Computed values

r2SCAN+U predicts that NaYCoWO6 [P21] has an elastic stiffness constant C46 of -0.4 GPa.
r2SCAN gives the Y-Cu-Sn compound Y3Cu2Sn4 [C2/m, #12] a spectral position of the reflectivity minimum of 440 nm and a R at the reflectance dip of 46 %.
r2SCAN gives the Sc-Co compound Sc4Co [I41/amd, #141] a free-carrier plasma energy without interband screening of 2.05 eV, a lowest plasmon frequency of 12.65 eV, a solar absorptance α_s (opaque) of 46 %, a T_lum (film thickness 10 nm) of 26 %, a hyperbolic bandwidth of 0.00 eV and an interband ε_2 averaged over 800–2500 nm of 32.
r2SCAN gives the Y-Ru-Zn compound Y5RuZn4 [P4/mmm, #123] an enthalpy of formation of -0.39 eV atom⁻¹.
r2SCAN+U predicts that BaCo2(AsO4)2 [R-3, #148] has a band-gap shift per unit pressure of 27.9 meV/GPa, a calculated dE_g/d ln V of -1.52 eV, a calculated volume deformation potential of the minimum direct band gap of -0.12 eV, a d(log moment)/d(log volume) of 0.00 and a bulk modulus of elasticity of 54.6 GPa.
r2SCAN+rVV10 predicts that the sodium silver mercury chloride Na2Ag2HgCl6 [C2/m, #12] has a 4d orbital population per Ag atom (occupied states) of 9.9, an occupied Ag 4d band centre relative to the VBM of -1.68 eV, a 5d orbital population per Hg atom (occupied states) of 10, an occupied Hg 5d band centre relative to the VBM of -5.96 eV, a 3p orbital population per Cl atom (occupied states) of 5.6 and an occupied Cl 3p band centre relative to the VBM of -2.61 eV.
r2SCAN with spin–orbit coupling predicts that the copper chromium hafnium selenide Cu2Cr3HfSe8 [R-3m, #166] has a magnetocrystalline anisotropy coefficient of -0.12 MJ/m³, a magnetocrystalline anisotropy (MCA) of -0.075 meV per magnetic atom and a magnetic polarization J (spin only) of 0.34 T.
r2SCAN+U predicts that K3NiBrF6 [P4/mbm] has an EFG V_zz (Ni) of -1.11 ×10²¹ V/m², an asymmetry parameter of the electric field gradient at Ni of 0.69, an absolute value of eQV_zz/h at the nickel nucleus of 4.35 MHz, a maximum nickel nuclear quadrupole resonance (NQR) frequency of 2.34 MHz, an EFG V_zz (Br) of -1.21 ×10²¹ V/m² and an asymmetry parameter of the electric field gradient at Br of 0.00.